| Crystal | Symmetry | System | Theory | Remark | Result |
|---|---|---|---|---|---|
| La4GeBiTe2 | P2/m, monoclinic | - | DFT-LDA | - | density of electronic states g(E) within roughly 0.4 eV on either side of the Fermi level 0.327 states/eV per atom |
| In2ZnPd8(110) surface | C2/m, monoclinic | 11.7 Å film | r2SCAN meta-GGA | - | mean NN distance 2.659 angstrom; film thickness (nucleus to nucleus) 11.05 angstrom; shortest nearest-neighbor distance 2.583 angstrom |
| Zr6Hf2AsP7 | P4/mmm, tetragonal | far pair | HSE06 hybrid DFT | doubtful: it includes the strain energy of another functional's geometry | E(pair) − E(isolated defects) 0.073 eV |
| Ag2GeS2Te(100) surface | Imm2, orthorhombic | 8.3 Å film | HSE06 hybrid DFT | - | ionization energy 6.1 eV |
| beta-cristobalite SiO2 | I-42d | Re substituting for Si, 1 in 16 | HSE06 hybrid DFT | - | a 5.108 angstrom; cell parameter along the c axis 7.190 angstrom; doped-site bond distance d_avg, averaged over the 4 nearest neighbours 1.869 angstrom; atomic volume change ΔΩ/Ω0 1.712 % |
| GaAuAg2F6(010) surface | C2/m, monoclinic | 4.3 Å film | HISS | - | ionization energy 7.7 eV |
| cubic potassium bismuthide | - | Se substitutional on Bi (Se_Bi), 1 in 8 | vdW-DF | doubtful: it includes the strain energy of another functional's geometry | substitution energy E_sub -1.1 eV |
| AsP | - | Zn substitutional on As (Zn_As) in a sheet, 1 in 16 | r2SCAN meta-GGA | - | substitution energy E_sub 1.0 eV |
| Pt5Pd3Cr2 | Pm, monoclinic | - | DFT (PBEsol) | not the ground state | volume 14 Å³/atom |
| delta-molybdenum mononitride | P6_3mc, hexagonal | - | DFT (PBEsol) | - | density of electronic states g(E) within roughly 0.4 eV on either side of the Fermi level 0.408 states/eV per atom |
| SnLa2CaN | P4/mmm, tetragonal | neutral Sn vacancy defect (Vac_Sn), 30-atom cell | HSE06 hybrid DFT | - | density of electronic states g(E) within roughly 0.4 eV on either side of the Fermi level 0.481 states/eV per atom |
| Ni2PtCo2 | I4/mmm, tetragonal | - | DFT (PBEsol) | - | shear sound speed (polycrystalline) 2.966 km/s; elastic Debye temperature θD 437.3 K |
| Sn4AuCo2(10-11) surface | R-3m, rhombohedral | 10.7 Å film | r2SCAN meta-GGA | - | electron work function 4.5 eV |
| CoRu2Sc3 | - | (110) film, about 9 Å thick ({110} on the underlying cubic axes), with Ni for the outermost Co | BEEF-vdW | - | density of electronic states g(E) within roughly 0.2 eV on either side of the Fermi level 0.860 states/eV per atom |
| RuB | P63/mmc | (10-10) surface, 7.4 Å film | HSE12s | - | electron work function 5.0 eV |
| Bi2SnHg(11-20) surface | R-3m, rhombohedral | 6.6 Å film | r2SCAN meta-GGA | - | electron work function 4.0 eV |
| Ag3Cu | P4/nmm | - | AM05 | - | density of electronic states g(E) within roughly 0.4 eV on either side of the Fermi level 0.291 states/eV per atom |
| Ni2PtFe4Mn | Cm, monoclinic | - | DFT (PBEsol) | without LO-TO splitting | highest optical phonon frequency at Γ 305 cm-1 |
| Al6ZnAg3 | P-3m1, trigonal | neutral Al vacancy defect (Vac_Al) (site 1 of 3), 40-atom cell | r2SCAN meta-GGA | - | mean outward relaxation of the nearest neighbours around the defect -0.018 angstrom; greatest distance moved by any host atom 0.072 angstrom |
| ThRhSb | F-43m | Te substituting for Sb, 1 in 8 | r2SCAN meta-GGA | - | substitution energy E_sub 0.4 eV |
| B2 rhodium aluminide | - | Nb substitutional on Al (Nb_Al), 1 in 16 | SevenNet-0 (machine-learned potential) | - | substitution energy E_sub 1.8 eV |
| Mn7Zr6 | R-3m, rhombohedral | - | MACE-MPA-0 (machine-learned potential) | - | single-crystal elastic constant C44 22.55 GPa; Poisson's ratio νH in the Hill approximation 0.382; polycrystalline longitudinal sound velocity 4.222 km/s; shear sound speed (polycrystalline) 1.847 km/s; elastic Debye temperature θD 244.3 K |
| Ga4Ag5(110) surface | I4/mmm, tetragonal | 7.0 Å film | HSE06 hybrid DFT | doubtful | electron work function 4.4 eV |
| Na2Tl3Br5 | C2/m | (110) surface, 8.4 Å film | r2SCAN meta-GGA | - | surface energy γ 0.2 J/m^2 |